Computed values

Task: estimate the PET-OMat-S (machine-learned potential) result for Ti6HfTa2In3 (Cmmm).
Answer: bulk modulus B0 106 GPa

Q: What does PBEsol give for CaMgSn2O6 (Imm2)?
A: The bulk modulus B0 is 164 GPa.

Q: What does PBEsol give for trigonal La₃As₂Bi (P3̄m1)?
A: The bulk modulus B0 is 64 GPa.

Q: What does HSE06 give for tetragonal Zn₂SnS₄ (I4̄)?
A: The bulk modulus B0 is 41 GPa.

Task: estimate the HSE06 result for tetragonal HfZrZnIn (P4mm).
Answer: bulk modulus B0 105 GPa

Q: What does PBEsol give for monoclinic BaNb₂O₆ (barium metaniobate) (C2/m)?
A: The bulk modulus B0 is 88 GPa.

Task: estimate the PET-OMAD-S (machine-learned potential) result for delafossite CuInO2 (R-3m).
Answer: bulk modulus B0 132 GPa

Q: What does PBEsol give for cubic Na₃AgBr₃I (Pm3̄m)?
A: The bulk modulus B0 is 26 GPa.